* Ga2BAs3 (Cmc2_1, #36): r2SCAN meta-GGA mass per unit volume 5.39 g/cc, energy above the convex hull of competing phases 89 meV per atom, E_coh per atom 3.67 eV per atom
* NaPd7 (P63/mmc): BEEF-vdW (remark: the magnetic order is undecided) magnetization M 0.24 μB per atom
* LiTaMoO6 (P-42_1m, #113): HSE06 hybrid DFT theoretical direct band gap 3.95 eV, theoretical SOC-corrected band gap 3.78 eV, mass per unit volume 6.26 g/cc, energy above the convex hull of competing phases 36 meV per atom
* Ca2Cu2Ga(310) surface (Immm, #71): r2SCAN meta-GGA E_vac − EF 3.28 eV